formula & system & functional & remark & surface energy (mean of both faces, relative to the crystal and free H2O at 0 K) [J/m²] & energy relative to the bulk monoclinic (P21/c) phase and free H2O at 0 K [meV per cation] & energy of the crystal that it was cut from relative to the bulk monoclinic (P21/c) phase [meV per cation] \\
\hline
polar o-phase (Pca21) ZrO$_{2}$ (101) film with 12 layers of metal ions and vacuum on both sides & polar axis c, with 3 H2O taken up on each face and 1 × (H⁺ taken off on the positive face and H⁺ added on the negative face) per 37 Å² cell & PBEsol on r²SCAN+rVV10 geometries & not checked against measurements & -0.20 & 14.7 & 52.3 \\